First-principles data

LiNb2O4 (P-3m1) was studied in DFT-r2SCAN, where its formation energy equals -2.5 eV per atom.
Within DFT-r2SCAN, Zn2PbN (P63/mmc) is found to have a formation energy of 0.2 eV per atom.